At the rev-vdW-DF2 level, La2SnBr2 (#164) (remark: without LO-TO splitting) shows a top optical phonon of 151 cm-1.
At the DFT-PBEsol level, ZnHfO3 (#148) (remark: without LO-TO splitting) shows a top optical phonon of 662 cm-1.